When the (100) facet of orthorhombic TiSc2O5 (Cmc21, no. 36) (outermost layer TiSc2O5, subsurface TiSc2O5, from the bulk band edges) is calculated with DFT (r2SCAN), the ionization potential is 6.5 eV.